GaF3 (01-12) with one GaF3 unit added, ligand transfer F* + HCl → Cl* + HF, which hands Cl to the added Ga atom (originally bonded to 6 F), 2.01 nm² surface cell; transition-state theory on RPBE//r2SCAN+rVV10 (remark: r2SCAN+rVV10 missed its lab check on barriers; a barrierless path may exist; a surface atom is also pulled from its site; the saddle may be that of another motion); log10 r (r in s⁻¹ per free site) from the gas phase at 1 Torr, 150 °C: -4.3; log10 r (r in s⁻¹ per free site) from the gas phase at 1 Torr, 250 °C: -3.0; log10 r (r in s⁻¹ per free site) from the gas phase at 1 Torr, 350 °C: -2.1
fluorinated monoclinic HfO2(-111), with 18.3 F per nm², one impact of a neutral 25 eV Ar atom, incident at 55° from the normal, on a line that passes 1.85 Å from F 1.2 Å above the top and 0.91 Å from F 0.9 Å above the top, slab at 0 K; r2SCAN molecular dynamics (remark: the total energy wasn't well conserved; one trajectory, not a mean); maximum O recoil energy in the slab: 1.42 eV; maximum Hf recoil energy in the slab: 0.64 eV; maximum F recoil energy in the slab: 8.53 eV
amorphous In-Ga-Zn oxide (In:Ga:Zn = 2:3:1), O atom (bonded to 2 In, 1 Ga and 1 Zn; 3.52 Å from the defect) at an O vacancy holding two H (charge 0; as two H on metals; the missing O was bonded to 1 In and 2 Ga; nearest metals Ga at 1.8 Å, In at 2.2 Å, Ga at 2.4 Å, Ga at 3.4 Å and Ga at 3.8 Å); r2SCAN meta-GGA (remark: such values missed their lab check; a learned potential made the glass); NQCC C_Q for ¹⁷O: -2.50 MHz; η (EFG): 0.39
aqueous conversion of [Sn(C3H2O4)2(H2O)2] (octahedral, singlet, ligand bound by 4 carboxyl O) to [Sn(C3H2O4)(C3H3O4)(OH)(H2O)] (octahedral, singlet, ligand bound by 4 carboxyl O, protonated at carboxyl O), balanced by liquid water; ligand, in any protonation state: malonate; ωB97M-V/SMD//B3LYP-D4 with no outer waters (remark: not checked against measurements); standard free energy change ΔG° at 25 °C: 4.1 kJ/mol
IrAl [#221], Cr diffusion via vacancies, on the Ir sublattice, in a pair with one Ir vacancy; r2SCAN meta-GGA; Q_Bader(Cr), lowest-energy state: 0.37 e; m_Cr, lowest-energy state: 2.91 μB; ground-state relaxation volume: -4.5 Å3; nearest chromium-aluminum separation in the lowest-energy state: 2.62 Å; nearest chromium-iridium separation in the lowest-energy state: 2.94 Å
NH2OH + SiH2(OH)(GeH3) → SiH2(OH)(ONH2) + GeH4 (in water), solutes in molecular (undissociated) form, 1 M in pure water, implicit solvation only; ωB97M-V/SMD//B3LYP-D4 (remark: checked against only a few measurements); ΔG of reaction (25 °C): -91.1 kJ/mol; ΔE_rxn (electronic): -88.3 kJ/mol
bare Au(111), ordered monolayer of the sulfonic acid C18H38O3S (R-SO3H → RSO3* + ½ H2, R = octadecyl), 3.92 molecules per nm², 2 per cell; optB88-vdW on rev-vdW-DF2 geometries (remark: not checked against measurements; noisy by about 0.05 eV; without the herringbone reconstruction); work function Φ of the uncoated substrate: 5.51 eV
amorphous TaB2 with one Ta atom replaced by B, site-averaged; r2SCAN meta-GGA (remark: not checked against measurements; a learned potential made the glass); E_sub (vs. bulk B and bulk Ta): 3.09 eV
vacant As site close to the coherent, pseudomorphic Al0.25Ga0.75As/GaAs(001) interface, 9.2 Å inside the GaAs layer from interface no. 1, 4-fold Ga coordination; r2SCAN meta-GGA (remark: one site in one model; shallow levels aren't counted; the defect moves or rebonds away from this site); equilibrium charge state with E_F = E_VBM of GaAs: 1 e; q (E_F at GaAs CBM): -3 e
gas-phase ion-pair formation e⁻ + TeH(NHtBu) → TeH⁻ + NHtBu⁺ (rearranged) + e⁻; PBE0-D3(BJ)//ωB97X-D3(BJ) (remark: not checked against measurements); thermodynamic threshold (T = 0 K): 4.86 eV
wurtzite GaN [P63mc], Fe on Ga's site next to Li on Ga's site, charge +1, spin 3, about Cs symmetry, nucleus: Ga with 4 N at 1.93 to 1.95 Å, 5.57 Å from the atom with the most spin, mean of 2 alike; PBEsol on HSE06 geometries (remark: may be spin-contaminated; not a gapped ground state in this method; the isotropic part lacks core polarization); isotropic hf interaction constant a of ⁶⁹Ga: -12.5 MHz; axial hyperfine coupling constant b of ⁶⁹Ga (with A∥ = a + 2b): 0.37 MHz
aqueous cleavage of the Si-H bond of Si-H on the dimer of a nine-atom cage cut from Si(100) and capped with H (a cluster model of silicon) by HF2⁻ with NH4⁺, 3 extra explicit H2O, [preassociated etchant] = 1 M, associative mechanism; ωB97M-V/SMD//B3LYP-D4 (remark: this method missed its lab check; the change with temperature is unreliable); Gibbs free energy of activation ΔG‡ at 80 °C for the greatest climb from the reactants or any previously reached minimum: 127.2 kJ/mol; log10 of the pseudo-first-order Eyring rate constant per bond in s⁻¹ at 80 °C and 1 mol/L preassociated etchant: -6.0
HfZrO4 [#7], Sc substituting for Hf, N↑ − N↓ equivalent to 2 μB at q = +1 and 1 μB at q = 0; r2SCAN meta-GGA (remark: the same atoms are lower as another defect; one charge would lose its carrier to a band); configuration-coordinate difference ΔQ between the q = +1 and q = 0 equilibrium geometries: 2.12 amu^½ Å; maximum ionic displacement between the +1 and 0 charge states: 0.13 Å
hydroxylated bixbyite Y2O3(111) surface bearing 3.1 bridging OH/nm², after 3.1 OH/nm² were substituted by Br, 1.94 nm² surface cell; r2SCAN+rVV10; ⟨q_Bader⟩, added Br, CN_Y = 3: -0.76 e; ⟨d(Br–Y)⟩ for added Br bonded to 3 Y: 2.983 Å
a single Co adatom on Cu(100) with Ru in a quarter of its top layer; GGA-PBEsol (remark: the added element's arrangement is assumed); nearest-neighbor Cu distance at the saddle point of the minimum-barrier hop: 2.19 Å; adatom height at the transition state of the easiest hop, relative to the clean surface's outermost atom: 1.54 Å; net Bader charge at the saddle point of the lowest-energy hopping path: 0.17 e; magnitude of the adatom's Hirshfeld spin moment at the transition state of the lowest-barrier hop: 2.08 μB
N-covered InP(110) at a coverage of 1.4 N atoms/nm², starting from the clean surface, reaction N(g) → N(surface), 1.47 nm² surface cell; rev-vdW-DF2//r2SCAN+rVV10 (remark: r2SCAN+rVV10 missed its lab check on metals; a rebuilt layer, which a real surface needn't reach; this coverage is unstable against its neighbours, or a lower structure was missed); mean ΔE_rxn from zero up to this coverage: -4.47 eV